Simulation summary

| compound | system | functional | remark | average static electronic dipole polarizability [Å^3] |
|---|---|---|---|---|
| gaseous Si(OMe)3(dmae) | name: (2-dimethylaminoethoxy)trimethoxysilane | ωB97M-V without VV10//ωB97X-D3(BJ) | not checked against measurements | 19.9 |
| gaseous WCl4(OiPr)2 | name: tetrachlorodiisopropoxotungsten | ωB97M-V without VV10//ωB97X-D3(BJ) | not checked against measurements | 29.5 |
| gaseous Si(GeH3)(NMe2)3 | name: tris(dimethylamino)(germyl)silane | ωB97M-V without VV10//ωB97X-D3(BJ) | not checked against measurements | 24.0 |
| gaseous La(allyl)3 | name: tris(allyl)lanthanum | ωB97M-V without VV10//ωB97X-D3(BJ) | not checked against measurements | 24.2 |